HSE06 on r2SCAN geometries run on heavily cadmium-doped 4H-SiC (P6_3mc) with 1.56% carbon-site substitution (7.6×10²⁰ cm⁻³), periodic array of neutral dopants, site beside 4 Si (hexagonal), at the undoped r2SCAN lattice, site symmetry 3m, no spin-orbit coupling (remark: not checked against measurements) finished: Cd character of the CBM = 3.3 %, difference in conduction band edge energy between spin channels (minority minus majority) = 0.032 eV
PBE0-D3(BJ)/SMD//B3LYP-D4 run on aqueous reaction Zn(OH)(H2O)2-OSn(OH)3 + H3PO4 (Zn-O scission, cluster model of In, Ga, Zn or Sn oxide, e.g. IGZO, ITO), 3 further explicit waters, etchant at 1 mol/L, a path on which the metal first binds the new group (remark: this method missed its lab check; the metal has fewer neighbors than in many solids, so may react far more easily than its film; the metal may hold too few waters; ωB97M-V's barriers on metals are below measured ones; forms with a further bridge, which can be much lower, were left out) finished: Gibbs free energy barrier at 25 °C (largest rise from the reactants or any preceding minimum) = 17.4 kJ mol⁻¹, decadic logarithm of the Eyring–Polanyi rate per bond in s⁻¹ at 25 °C with etchant at 1 mol dm⁻³ = 9.7